Relaxed structures from a DFT study of the reaction O-H* + AlMe3 → O-AlMe2* + CH4 (first ligand exchange) on hydroxylated β-Ga2O3(010), with 5.8 terminal OH and 5.8 bridging OH per nm²

They can include metastable forms and reference structures, such as a clean host or a free molecule. Learned potentials proposed many of the starting structures, and made any amorphous part.

A slab (AlC2Ga48H37O88), relaxed in r2SCAN+rVV10 with the first 64 atoms held:
176
Lattice="11.595 0 0 -2.9132 11.8541 0 0 0 27.5" pbc="T T F"
H 0.086 2.013 6
H 5.876 2.017 6.003
H 3.481 5.823 6.08
H 9.279 5.826 6.08
H 0.776 6.104 6.14
H 6.575 6.106 6.142
H 3.143 9.469 6.338
H 8.938 9.467 6.337
O 2.661 6.245 6.365
O 8.458 6.245 6.366
O -0.102 5.953 6.536
O 5.697 5.956 6.537
O 2.764 10.25 6.752
O 8.56 10.249 6.751
O -0.211 1.915 6.909
O 5.583 1.913 6.912
H -0.789 7.461 7.334
H 5.008 7.463 7.335
H 4.661 0.448 7.402
H 10.461 0.448 7.402
H -1.98 11.414 7.382
H 3.818 11.414 7.382
H 4.384 3.201 7.571
H 10.173 3.206 7.567
Ga 0.117 4.928 8.009
Ga 5.914 4.929 8.009
Ga 2.827 6.977 7.999
Ga 8.624 6.977 8
O 1.466 0.061 8.066
O 7.263 0.061 8.067
O -1.32 7.886 8.054
O 4.477 7.888 8.054
O 1.3 11.826 8.139
O 7.098 11.827 8.137
O 1.547 3.789 8.156
O 7.344 3.789 8.156
O 4.306 3.982 8.152
O 10.102 3.982 8.155
O 1.374 8.075 8.207
O 7.172 8.075 8.207
Ga 1.709 9.922 8.244
Ga 7.506 9.922 8.243
Ga 1.116 1.959 8.26
Ga 6.912 1.959 8.261
Ga 2.921 4.041 9.534
Ga 8.717 4.042 9.535
Ga 4.236 1.048 9.645
Ga 10.034 1.049 9.644
O 2.686 2.036 9.598
O 8.483 2.036 9.598
O 0.06 5.902 9.586
O 5.857 5.903 9.587
O 2.857 5.961 9.554
O 8.654 5.961 9.555
Ga -0.029 7.827 9.558
Ga 5.768 7.827 9.558
O 0.17 9.835 9.603
O 5.967 9.835 9.604
Ga -1.381 10.825 9.586
Ga 4.416 10.825 9.586
O 2.834 9.941 9.747
O 8.632 9.941 9.747
O 0.026 1.931 9.768
O 5.823 1.93 9.769
O -1.284 7.885 11.042
O 1.542 3.853 11.13
O 7.332 3.854 11.132
O 4.149 3.993 11.05
O 9.942 3.973 11.054
Ga -0.042 4.832 11.064
Ga 5.761 4.86 11.097
Ga 2.902 6.995 11.076
Ga 8.7 7.017 11.058
O 4.507 7.876 11.053
O 1.335 8.01 11.139
O 7.127 8.012 11.137
O 4.277 0.045 11.188
O 10.07 0.049 11.187
Ga 1.331 1.87 11.219
Ga 7.12 1.874 11.215
Ga 1.554 9.991 11.212
Ga 7.346 9.991 11.211
O -1.4 11.813 11.155
O 4.394 11.816 11.153
O 2.768 2.055 12.646
Ga 2.976 4.048 12.561
Ga 8.759 4.053 12.566
O 0.056 5.894 12.569
O 5.839 5.898 12.619
O 2.837 5.977 12.61
O 8.621 5.966 12.565
Ga -0.1 7.811 12.56
Ga 5.67 7.812 12.58
O 5.897 9.795 12.637
Ga 4.345 1.065 12.729
Ga 10.147 1.078 12.721
O 0.165 1.934 12.735
O 5.959 1.927 12.738
O 8.565 2.067 12.654
O 0.101 9.797 12.653
O 2.714 9.925 12.744
O 8.511 9.945 12.741
Ga -1.469 10.812 12.709
Ga 4.325 10.802 12.701
O 4.266 3.977 13.996
O 10.045 4.039 14.026
O -1.383 7.83 14.011
Ga 0.057 4.87 14.076
Ga 8.63 6.949 14.103
O 4.435 7.879 14.105
O 7.094 7.956 14.136
O 10.071 0.057 14.245
Ga 7.214 1.891 14.223
O 1.604 3.883 14.158
O 7.416 3.928 14.168
Ga 5.84 4.897 14.179
Ga 2.862 6.989 14.154
O 1.264 7.937 14.185
Ga 1.451 9.96 14.232
Ga 7.248 9.997 14.221
O 4.371 11.82 14.238
O 4.277 0.037 14.257
Ga 1.404 1.893 14.254
O -1.434 11.83 14.256
Ga 3.211 3.985 15.507
Ga 8.935 4.015 15.546
Ga 5.737 7.81 15.522
Ga -0.3 7.872 15.531
O 5.846 9.715 15.548
O 0.016 1.972 15.65
O 5.854 1.999 15.639
O 2.792 2.151 15.619
O 8.562 2.163 15.624
O 0.135 5.925 15.646
O 0.045 9.711 15.585
O 2.731 5.876 15.668
O 5.583 5.9 15.663
O 8.587 5.923 15.654
O 2.752 9.852 15.733
O 8.545 9.909 15.73
Ga 4.242 1.045 15.818
Ga 9.996 1.037 15.819
Ga -1.402 10.821 15.812
Ga 4.391 10.784 15.781
H 1.778 5.918 15.919
H -0.048 2.758 16.223
H -0.403 5.427 16.33
H 9.092 6.425 16.356
H 6.341 2.029 16.475
H 2.222 10.236 16.466
H 8.004 10.295 16.458
O 10.315 4.093 16.846
O 4.296 4.049 17.038
O -1.358 7.513 17.004
O 4.471 0.035 17.298
H 7.341 3.891 17.279
O 6.068 7.525 17.34
O 7.289 11.85 17.279
H -1.731 8.285 17.439
O -1.217 11.556 17.44
O 4.484 11.653 17.359
Al 5.442 5.631 17.512
H 0.882 0.129 17.735
H 9.986 4.137 17.749
H 0.684 11.734 17.699
H 6.419 11.72 17.692
H 3.603 11.763 17.745
H 3.869 3.709 17.83
H 5.84 8.206 17.977
C 7.066 4.615 18.068
H 7.927 5.266 18.247
H 3.279 6.707 18.487
C 4.138 6.176 18.92
H 6.928 4.005 18.967
H 3.716 5.341 19.493
H 4.573 6.853 19.663

A slab (AlC2Ga48H37O88), relaxed in r2SCAN+rVV10 with the first 64 atoms held:
176
Lattice="11.595 0 0 -2.9132 11.8541 0 0 0 27.5" pbc="T T F"
H 0.086 2.013 6
H 5.876 2.017 6.003
H 3.481 5.823 6.08
H 9.279 5.826 6.08
H 0.776 6.104 6.14
H 6.575 6.106 6.142
H 3.143 9.469 6.338
H 8.938 9.467 6.337
O 2.661 6.245 6.365
O 8.458 6.245 6.366
O -0.102 5.953 6.536
O 5.697 5.956 6.537
O 2.764 10.25 6.752
O 8.56 10.249 6.751
O -0.211 1.915 6.909
O 5.583 1.913 6.912
H -0.789 7.461 7.334
H 5.008 7.463 7.335
H 4.661 0.448 7.402
H 10.461 0.448 7.402
H -1.98 11.414 7.382
H 3.818 11.414 7.382
H 4.384 3.201 7.571
H 10.173 3.206 7.567
Ga 0.117 4.928 8.009
Ga 5.914 4.929 8.009
Ga 2.827 6.977 7.999
Ga 8.624 6.977 8
O 1.466 0.061 8.066
O 7.263 0.061 8.067
O -1.32 7.886 8.054
O 4.477 7.888 8.054
O 1.3 11.826 8.139
O 7.098 11.827 8.137
O 1.547 3.789 8.156
O 7.344 3.789 8.156
O 4.306 3.982 8.152
O 10.102 3.982 8.155
O 1.374 8.075 8.207
O 7.172 8.075 8.207
Ga 1.709 9.922 8.244
Ga 7.506 9.922 8.243
Ga 1.116 1.959 8.26
Ga 6.912 1.959 8.261
Ga 2.921 4.041 9.534
Ga 8.717 4.042 9.535
Ga 4.236 1.048 9.645
Ga 10.034 1.049 9.644
O 2.686 2.036 9.598
O 8.483 2.036 9.598
O 0.06 5.902 9.586
O 5.857 5.903 9.587
O 2.857 5.961 9.554
O 8.654 5.961 9.555
Ga -0.029 7.827 9.558
Ga 5.768 7.827 9.558
O 0.17 9.835 9.603
O 5.967 9.835 9.604
Ga -1.381 10.825 9.586
Ga 4.416 10.825 9.586
O 2.834 9.941 9.747
O 8.632 9.941 9.747
O 0.026 1.931 9.768
O 5.823 1.93 9.769
O -1.284 7.885 11.042
O 1.542 3.853 11.13
O 7.332 3.853 11.132
O 4.149 3.992 11.05
O 9.942 3.973 11.054
Ga -0.042 4.832 11.064
Ga 5.761 4.859 11.097
Ga 2.901 6.995 11.077
Ga 8.7 7.017 11.058
O 4.507 7.877 11.053
O 1.335 8.01 11.139
O 7.127 8.012 11.136
O 4.277 0.045 11.188
O 10.07 0.049 11.187
Ga 1.331 1.87 11.219
Ga 7.12 1.874 11.215
Ga 1.553 9.991 11.212
Ga 7.345 9.991 11.211
O -1.4 11.813 11.155
O 4.393 11.816 11.153
O 2.768 2.055 12.646
Ga 2.976 4.048 12.56
Ga 8.759 4.053 12.566
O 0.056 5.894 12.569
O 5.839 5.898 12.618
O 2.837 5.977 12.61
O 8.62 5.966 12.565
Ga -0.1 7.811 12.56
Ga 5.67 7.813 12.579
O 5.897 9.795 12.636
Ga 4.345 1.065 12.729
Ga 10.146 1.077 12.721
O 0.164 1.934 12.735
O 5.959 1.927 12.738
O 8.565 2.067 12.654
O 0.101 9.797 12.653
O 2.713 9.925 12.744
O 8.511 9.945 12.741
Ga -1.47 10.812 12.709
Ga 4.325 10.802 12.701
O 4.265 3.976 13.996
O 10.045 4.039 14.027
O -1.383 7.83 14.011
Ga 0.057 4.87 14.076
Ga 8.63 6.949 14.103
O 4.435 7.879 14.104
O 7.095 7.956 14.135
O 10.071 0.056 14.245
Ga 7.214 1.891 14.223
O 1.604 3.883 14.159
O 7.415 3.927 14.167
Ga 5.84 4.897 14.178
Ga 2.862 6.989 14.154
O 1.264 7.937 14.185
Ga 1.45 9.961 14.231
Ga 7.248 9.996 14.22
O 4.371 11.819 14.238
O 4.277 0.038 14.256
Ga 1.403 1.893 14.254
O -1.434 11.83 14.257
Ga 3.209 3.985 15.507
Ga 8.934 4.015 15.547
Ga 5.737 7.81 15.521
Ga -0.301 7.872 15.531
O 5.846 9.714 15.548
O 5.855 1.998 15.64
O 2.791 2.151 15.62
O 8.562 2.163 15.624
O 0.135 5.926 15.646
O 0.045 9.711 15.585
O 0.015 1.972 15.65
O 2.73 5.877 15.668
O 5.582 5.9 15.662
O 8.587 5.922 15.654
O 2.751 9.853 15.732
O 8.545 9.909 15.73
Ga 4.241 1.045 15.818
Ga 9.996 1.037 15.819
Ga -1.402 10.821 15.812
Ga 4.39 10.783 15.781
H 1.778 5.919 15.919
H -0.05 2.758 16.223
H -0.403 5.427 16.33
H 9.092 6.425 16.355
H 6.341 2.025 16.476
H 2.221 10.236 16.465
H 8.003 10.295 16.458
O 10.315 4.093 16.845
O 4.295 4.051 17.037
O -1.359 7.513 17.003
O 4.471 0.035 17.298
H 7.332 3.893 17.265
O 6.073 7.524 17.34
O 7.288 11.85 17.279
H -1.734 8.285 17.436
O -1.217 11.556 17.441
O 4.483 11.651 17.36
Al 5.441 5.631 17.51
H 0.882 0.128 17.735
H 9.987 4.14 17.749
H 0.684 11.734 17.699
H 6.418 11.72 17.692
H 3.602 11.76 17.745
H 3.871 3.708 17.83
H 5.848 8.205 17.977
C 7.063 4.61 18.062
H 7.927 5.257 18.244
H 3.305 6.756 18.486
C 4.138 6.185 18.917
H 6.925 3.992 18.956
H 3.679 5.357 19.471
H 4.591 6.833 19.676

A slab (AlC2Ga48H37O88), relaxed in r2SCAN+rVV10 with the first 64 atoms held:
176
Lattice="11.595 0 0 -2.9132 11.8541 0 0 0 27.5" pbc="T T F"
H 0.086 2.013 6
H 5.876 2.017 6.003
H 3.481 5.823 6.08
H 9.279 5.826 6.08
H 0.776 6.104 6.14
H 6.575 6.106 6.142
H 3.143 9.469 6.338
H 8.938 9.467 6.337
O 2.661 6.245 6.365
O 8.458 6.245 6.366
O -0.102 5.953 6.536
O 5.697 5.956 6.537
O 2.764 10.25 6.752
O 8.56 10.249 6.751
O -0.211 1.915 6.909
O 5.583 1.913 6.912
H -0.789 7.461 7.334
H 5.008 7.463 7.335
H 4.661 0.448 7.402
H 10.461 0.448 7.402
H -1.98 11.414 7.382
H 3.818 11.414 7.382
H 4.384 3.201 7.571
H 10.173 3.206 7.567
Ga 0.117 4.928 8.009
Ga 5.914 4.929 8.009
Ga 2.827 6.977 7.999
Ga 8.624 6.977 8
O 1.466 0.061 8.066
O 7.263 0.061 8.067
O -1.32 7.886 8.054
O 4.477 7.888 8.054
O 1.3 11.826 8.139
O 7.098 11.827 8.137
O 1.547 3.789 8.156
O 7.344 3.789 8.156
O 4.306 3.982 8.152
O 10.102 3.982 8.155
O 1.374 8.075 8.207
O 7.172 8.075 8.207
Ga 1.709 9.922 8.244
Ga 7.506 9.922 8.243
Ga 1.116 1.959 8.26
Ga 6.912 1.959 8.261
Ga 2.921 4.041 9.534
Ga 8.717 4.042 9.535
Ga 4.236 1.048 9.645
Ga 10.034 1.049 9.644
O 2.686 2.036 9.598
O 8.483 2.036 9.598
O 0.06 5.902 9.586
O 5.857 5.903 9.587
O 2.857 5.961 9.554
O 8.654 5.961 9.555
Ga -0.029 7.827 9.558
Ga 5.768 7.827 9.558
O 0.17 9.835 9.603
O 5.967 9.835 9.604
Ga -1.381 10.825 9.586
Ga 4.416 10.825 9.586
O 2.834 9.941 9.747
O 8.632 9.941 9.747
O 0.026 1.931 9.768
O 5.823 1.93 9.769
O 4.15 3.98 11.048
O 9.947 3.98 11.047
O -1.293 7.879 11.04
O 4.503 7.88 11.042
O 1.542 3.849 11.133
O 7.338 3.849 11.131
Ga -0.035 4.838 11.07
Ga 5.762 4.839 11.068
Ga 2.897 7.001 11.075
Ga 8.694 7.003 11.075
O 1.329 8.014 11.14
O 7.127 8.014 11.141
O 4.275 0.047 11.189
O 10.074 0.045 11.184
Ga 1.331 1.869 11.22
Ga 7.128 1.871 11.219
Ga 1.548 9.991 11.211
Ga 7.349 9.99 11.216
O -1.401 11.813 11.157
O 4.397 11.814 11.155
Ga 2.983 4.043 12.563
Ga 8.783 4.043 12.563
O 0.05 5.901 12.572
O 5.847 5.904 12.569
O 2.815 5.962 12.597
O 8.612 5.96 12.593
Ga -0.129 7.815 12.566
Ga 5.669 7.819 12.569
O 0.089 9.8 12.649
Ga 4.353 1.064 12.734
Ga 10.153 1.065 12.725
O 0.174 1.925 12.74
O 5.971 1.918 12.742
O 2.777 2.06 12.659
O 8.575 2.058 12.65
O 5.888 9.795 12.653
O 2.706 9.94 12.746
O 8.508 9.934 12.749
Ga -1.481 10.816 12.715
Ga 4.321 10.808 12.702
O 4.291 4.005 14
O 10.093 4.007 14
O -1.417 7.845 14.02
O 4.388 7.84 14.031
Ga 0.082 4.895 14.095
Ga 5.882 4.883 14.08
Ga 8.599 6.947 14.144
Ga 2.799 6.96 14.143
O 10.058 0.024 14.232
O 1.639 3.913 14.175
O 7.439 3.908 14.158
O 1.241 7.943 14.163
O 7.051 7.947 14.178
Ga 1.426 9.955 14.222
Ga 7.254 9.957 14.246
O 4.266 0.03 14.258
Ga 1.408 1.899 14.261
Ga 7.215 1.9 14.251
O -1.436 11.83 14.263
O 4.357 11.824 14.259
Ga 3.215 3.995 15.52
Ga 9.017 3.982 15.521
Ga 5.513 7.828 15.539
Ga -0.308 7.852 15.536
O 0.025 1.97 15.644
O 5.825 1.971 15.634
O 2.787 2.165 15.635
O 8.584 2.155 15.615
O 5.912 5.934 15.603
O 0.103 5.954 15.619
O 0.036 9.698 15.587
O 5.83 9.681 15.593
O 2.858 5.89 15.683
O 8.659 5.873 15.677
O 2.735 9.869 15.727
Ga 4.214 1.031 15.818
Ga 10.018 1.005 15.809
O 8.517 9.937 15.778
Ga -1.413 10.807 15.816
Ga 4.382 10.759 15.756
H 5.778 2.741 16.231
H -0.08 2.769 16.198
H 5.462 5.448 16.335
H -0.341 5.473 16.356
H 3.383 6.391 16.372
H 9.18 6.382 16.367
H 2.203 10.274 16.449
H 7.971 10.41 16.472
O 4.539 4.037 16.869
O 10.335 4.027 16.871
O -1.378 7.523 17.013
O 4.475 7.492 17.036
O 7.176 11.783 17.221
O 4.513 0.01 17.288
H -1.782 8.295 17.421
O 4.389 11.541 17.425
O -1.161 11.583 17.419
H 4.199 8.251 17.557
H 0.969 0.213 17.704
H 0.74 11.695 17.713
H 3.497 11.843 17.682
H 10.031 3.838 17.765
H 4.247 4.051 17.784
H 8.269 2.451 18.435
Al 5.938 11.805 18.485
H 6.164 9.302 19.038
C 8.604 1.767 19.226
H 9.534 2.17 19.642
C 6.084 10.221 19.632
H 7.86 1.83 20.027
H 5.223 10.094 20.296
H 6.969 10.248 20.276

A slab (AlC2Ga48H37O88), relaxed in r2SCAN+rVV10 with the first 64 atoms held:
176
Lattice="11.595 0 0 -2.9132 11.8541 0 0 0 27.5" pbc="T T F"
H 0.086 2.013 6
H 5.876 2.017 6.003
H 3.481 5.823 6.08
H 9.279 5.826 6.08
H 0.776 6.104 6.14
H 6.575 6.106 6.142
H 3.143 9.469 6.338
H 8.938 9.467 6.337
O 2.661 6.245 6.366
O 8.458 6.245 6.366
O -0.102 5.953 6.536
O 5.697 5.956 6.538
O 2.764 10.25 6.752
O 8.56 10.249 6.75
O -0.211 1.915 6.909
O 5.583 1.913 6.912
H -0.789 7.461 7.334
H 5.008 7.463 7.335
H 4.661 0.448 7.402
H 10.461 0.448 7.402
H -1.98 11.414 7.382
H 3.818 11.414 7.382
H 4.384 3.201 7.571
H 10.173 3.206 7.567
Ga 0.117 4.928 8.009
Ga 5.914 4.929 8.009
Ga 2.827 6.977 7.999
Ga 8.624 6.977 8
O 1.466 0.061 8.066
O 7.262 0.062 8.067
O -1.32 7.886 8.054
O 4.476 7.888 8.054
O 1.3 11.826 8.138
O 7.098 11.827 8.137
O 1.547 3.789 8.156
O 7.344 3.789 8.156
O 4.306 3.982 8.152
O 10.102 3.982 8.155
O 1.374 8.075 8.206
O 7.172 8.075 8.206
Ga 1.709 9.922 8.244
Ga 7.506 9.922 8.244
Ga 1.116 1.959 8.26
Ga 6.912 1.959 8.261
Ga 2.921 4.041 9.534
Ga 8.717 4.042 9.535
Ga 4.236 1.048 9.644
Ga 10.034 1.049 9.644
O 2.686 2.036 9.598
O 8.483 2.036 9.598
O 0.06 5.902 9.586
O 5.857 5.903 9.587
O 2.857 5.961 9.554
O 8.654 5.961 9.554
Ga -0.03 7.827 9.558
Ga 5.768 7.827 9.558
O 0.17 9.834 9.603
O 5.967 9.835 9.604
Ga -1.381 10.825 9.586
Ga 4.416 10.825 9.586
O 2.834 9.941 9.747
O 8.632 9.941 9.747
O 0.026 1.931 9.768
O 5.823 1.93 9.769
O 4.15 3.992 11.049
O -1.285 7.877 11.043
O 1.546 3.853 11.133
O 7.331 3.854 11.134
O 9.945 3.974 11.051
Ga -0.039 4.834 11.069
Ga 5.76 4.86 11.093
Ga 2.901 6.987 11.086
Ga 8.696 7.013 11.063
O 4.503 7.878 11.053
O 1.335 8.002 11.139
O 7.126 8.016 11.136
O 4.392 11.821 11.149
O 4.28 0.041 11.186
O 10.068 0.052 11.186
Ga 1.332 1.87 11.217
Ga 7.119 1.877 11.217
Ga 1.554 9.984 11.21
Ga 7.346 9.994 11.207
O -1.396 11.814 11.153
O 2.77 2.046 12.646
Ga 2.985 4.04 12.564
Ga 8.768 4.051 12.564
O 0.06 5.883 12.578
O 5.835 5.911 12.606
O 2.848 5.972 12.629
O 8.614 5.962 12.573
Ga -0.103 7.799 12.563
Ga 5.664 7.825 12.579
O 0.103 9.789 12.646
O 5.895 9.806 12.637
Ga 4.344 1.052 12.731
Ga 10.145 1.089 12.716
O 0.171 1.932 12.737
O 5.954 1.922 12.745
O 8.56 2.071 12.651
O 2.718 9.916 12.738
O 8.513 9.96 12.732
Ga -1.461 10.809 12.704
Ga 4.32 10.808 12.693
O 4.289 3.945 13.987
O 10.054 4.023 14.02
O -1.389 7.846 14.007
Ga 0.072 4.872 14.103
Ga 8.634 6.951 14.112
O 4.436 7.894 14.118
O 7.111 7.986 14.118
O 4.283 0.004 14.247
O 10.074 0.072 14.242
Ga 1.414 1.883 14.249
Ga 7.193 1.908 14.233
O 1.626 3.88 14.17
O 7.397 3.917 14.176
Ga 5.833 4.912 14.158
Ga 2.863 6.984 14.173
O 1.269 7.925 14.174
Ga 1.447 9.926 14.223
Ga 7.257 10.018 14.207
O 4.359 11.831 14.228
O -1.426 11.819 14.258
Ga 3.213 3.952 15.504
Ga 8.941 4.012 15.532
Ga -0.305 7.835 15.541
Ga 5.781 7.852 15.511
O 2.817 2.119 15.61
O 8.554 2.161 15.615
O 0.066 5.935 15.624
O 5.669 5.955 15.623
O 0.046 9.681 15.583
O 5.849 9.75 15.556
O 0.032 1.972 15.653
O 2.783 5.827 15.657
O 8.575 5.912 15.656
O 2.754 9.825 15.739
O 8.533 9.916 15.726
Ga 4.227 0.971 15.824
Ga 10.001 1.056 15.812
O 5.875 1.923 15.776
Ga -1.397 10.793 15.805
Ga 4.372 10.785 15.756
H -0.004 2.739 16.25
H -0.421 5.452 16.338
H 9.08 6.419 16.359
H 6.454 1.509 16.457
H 3.131 6.189 16.499
H 2.207 10.219 16.458
H 7.996 10.306 16.453
H 5.025 3.317 16.883
O 10.255 4.053 16.879
O 4.394 4.048 16.977
O -1.408 7.523 16.999
O 10.181 0.017 17.278
O 6.187 7.565 17.322
O 1.516 11.781 17.288
O 4.369 11.807 17.264
Al 5.4 5.69 17.422
H -1.796 8.3 17.412
O -1.224 11.521 17.438
H 0.893 0.132 17.722
H 7.247 3.897 17.693
H 0.636 11.649 17.687
H 3.538 11.688 17.747
H 6.4 11.764 17.694
H 9.909 4.117 17.775
H 5.988 8.273 17.94
H 3.395 7.47 17.98
C 6.902 4.746 18.307
C 3.789 6.506 18.336
H 7.761 5.404 18.47
H 2.931 5.859 18.547
H 6.644 4.303 19.275
H 4.205 6.754 19.323

A slab (AlC2Ga48H37O88), relaxed in r2SCAN+rVV10 with the first 64 atoms held:
176
Lattice="11.595 0 0 -2.9132 11.8541 0 0 0 27.5" pbc="T T F"
H 0.086 2.013 6
H 5.876 2.017 6.003
H 3.481 5.823 6.08
H 9.279 5.826 6.08
H 0.776 6.104 6.14
H 6.575 6.106 6.142
H 3.143 9.469 6.338
H 8.938 9.467 6.337
O 2.661 6.245 6.366
O 8.458 6.245 6.366
O -0.102 5.953 6.536
O 5.697 5.956 6.538
O 2.764 10.25 6.752
O 8.56 10.249 6.75
O -0.211 1.915 6.909
O 5.583 1.913 6.912
H -0.789 7.461 7.334
H 5.008 7.463 7.335
H 4.661 0.448 7.402
H 10.461 0.448 7.402
H -1.98 11.414 7.382
H 3.818 11.414 7.382
H 4.384 3.201 7.571
H 10.173 3.206 7.567
Ga 0.117 4.928 8.009
Ga 5.914 4.929 8.009
Ga 2.827 6.977 7.999
Ga 8.624 6.977 8
O 1.466 0.061 8.066
O 7.262 0.062 8.067
O -1.32 7.886 8.054
O 4.476 7.888 8.054
O 1.3 11.826 8.138
O 7.098 11.827 8.137
O 1.547 3.789 8.156
O 7.344 3.789 8.156
O 4.306 3.982 8.152
O 10.102 3.982 8.155
O 1.374 8.075 8.206
O 7.172 8.075 8.206
Ga 1.709 9.922 8.244
Ga 7.506 9.922 8.244
Ga 1.116 1.959 8.26
Ga 6.912 1.959 8.261
Ga 2.921 4.041 9.534
Ga 8.717 4.042 9.535
Ga 4.236 1.048 9.644
Ga 10.034 1.049 9.644
O 2.686 2.036 9.598
O 8.483 2.036 9.598
O 0.06 5.902 9.586
O 5.857 5.903 9.587
O 2.857 5.961 9.554
O 8.654 5.961 9.554
Ga -0.03 7.827 9.558
Ga 5.768 7.827 9.558
O 0.17 9.834 9.603
O 5.967 9.835 9.604
Ga -1.381 10.825 9.586
Ga 4.416 10.825 9.586
O 2.834 9.941 9.747
O 8.632 9.941 9.747
O 0.026 1.931 9.768
O 5.823 1.93 9.769
O 4.151 3.975 11.046
O 9.947 3.984 11.047
O -1.299 7.878 11.04
O 4.505 7.878 11.041
O 1.541 3.847 11.133
O 7.34 3.849 11.13
Ga -0.034 4.838 11.068
Ga 5.762 4.836 11.068
Ga 2.897 7.004 11.071
Ga 8.69 6.996 11.085
O 1.33 8.016 11.138
O 7.126 8.01 11.139
O 4.276 0.046 11.189
O 10.071 0.047 11.185
Ga 1.33 1.869 11.219
Ga 7.128 1.869 11.221
Ga 1.553 9.991 11.213
Ga 7.346 9.99 11.209
O -1.397 11.814 11.155
O 4.396 11.814 11.158
Ga 2.986 4.039 12.561
Ga 8.779 4.047 12.56
O 0.054 5.911 12.565
O 5.846 5.896 12.57
O 2.813 5.953 12.585
O 8.612 5.962 12.611
Ga -0.137 7.821 12.558
Ga 5.674 7.811 12.568
O 5.889 9.793 12.644
Ga 4.357 1.067 12.73
Ga 10.15 1.063 12.729
O 0.173 1.918 12.738
O 5.971 1.929 12.743
O 2.778 2.061 12.659
O 8.576 2.065 12.658
O 0.089 9.793 12.654
O 2.712 9.941 12.748
O 8.506 9.937 12.737
Ga -1.48 10.811 12.706
Ga 4.325 10.816 12.716
O 4.292 4.01 14.005
O 10.092 4.033 13.991
O -1.425 7.826 14.037
O 4.391 7.827 14.018
Ga 0.089 4.907 14.086
Ga 5.88 4.896 14.095
Ga 2.809 6.942 14.133
O 10.047 0.026 14.242
O 1.629 3.907 14.17
O 7.436 3.914 14.168
Ga 8.591 6.911 14.195
O 1.256 7.942 14.159
O 7.047 7.927 14.177
Ga 7.234 9.95 14.217
Ga 1.454 9.961 14.231
O 4.269 0.032 14.25
Ga 1.406 1.894 14.256
Ga 7.217 1.909 14.261
O -1.418 11.824 14.256
O 4.356 11.841 14.261
Ga 3.207 3.992 15.518
Ga 9.03 4.018 15.517
Ga -0.268 7.841 15.492
Ga 5.498 7.845 15.546
O 0.042 1.92 15.641
O 2.784 2.162 15.633
O 8.598 2.184 15.634
O 5.904 5.944 15.634
O 0.097 5.975 15.62
O 0.045 9.679 15.589
O 5.813 9.697 15.551
O 5.828 1.969 15.651
O 2.834 5.871 15.667
O 8.541 9.895 15.694
Ga 4.217 1.03 15.812
Ga 10.01 1.013 15.814
O 8.697 5.899 15.769
O 2.73 9.91 15.752
Ga -1.407 10.792 15.789
Ga 4.387 10.813 15.805
H -0.069 2.736 16.178
H 5.766 2.747 16.235
H -0.348 5.413 16.311
H 5.429 5.449 16.346
H 3.363 6.413 16.343
H 8.021 10.286 16.436
H 2.195 10.351 16.459
O 10.481 3.988 16.76
O 4.531 4.043 16.873
O 4.319 7.519 16.955
O -1.296 7.715 17.131
H 3.888 8.301 17.31
H 6.945 8.72 17.337
O 1.498 11.841 17.274
O 7.328 11.822 17.269
Al 8.758 6.69 17.407
O 4.568 11.548 17.434
O -1.254 11.402 17.477
H -1.298 8.554 17.609
H 6.667 0.118 17.731
H 10.219 4.023 17.686
H 0.619 11.678 17.661
H 6.46 11.666 17.681
H 4.23 4.032 17.785
H -2.068 11.834 17.767
C 7.367 7.947 17.981
H 6.528 7.418 18.442
H 8.495 4.428 18.756
H 7.838 8.514 18.799
C 8.997 5.395 18.886
H 10.034 5.194 19.179
H 8.529 5.836 19.774
